A Ga atom (bonded to 5 O; 3.48 Å from the defect) at an O vacancy holding two H (charge 0; as two H on metals; the missing O was bonded to 1 Ga and 2 Zn; nearest metals Zn at 1.5 Å, Zn at 2.7 Å, Zn at 2.8 Å, Zn at 3.5 Å and Ga at 3.5 Å) in InGaZnO₄ in the amorphous phase was studied in HSE06 on r2SCAN geometries (remark: such values missed their lab check; a learned potential made the glass; the structure isn't a minimum in HSE06; includes a lasting rearrangement of the glass), where its C_Q (e²qQ/h) of ⁷¹Ga equals -13.9 MHz.